Calculated properties

Q: What does OFR2 give for B4 Nb3 Ti1 (Pmm2)?
A: The N(E) within ~0.4 eV of EF is 0.290 states/eV per atom.

Task: estimate the DFT-r2SCAN result for platinum at the rhodium position (Pt(Rh)) in In1 Rh1 Sr1 Zn1 (R3m) (1/8 substitution).
Answer: N(E) within ~0.4 eV of EF 0.515 states/eV per atom